Calculated properties

amorphous InGaZnO4, Zn atom (neighbours O at 2.00, 2.12, 2.14 and 2.15 Å; H at 1.72 Å; nearest metal In at 3.07 Å; 1.72 Å from the defect) at an O vacancy holding two H (charge +2; as one H on metal and a hydroxyl; the missing O was bonded to 2 Ga and 1 Zn; nearest metals Ga at 2.0 Å, Zn at 2.1 Å, Ga at 2.5 Å, Ga at 3.1 Å and In at 3.4 Å) by r2SCAN (remark: not checked against measurements; a learned potential made the glass; without the cell's charged background, about 0.2 eV higher per unit of positive charge; with the core hole its sign may differ) -> initial-state chemical shift of the Zn 1s binding energy from its mean in the defect-free film 0.30 eV, ΔE$_B$(Zn 1s, initial state) with respect to the same site in the defect-free cell 0.72 eV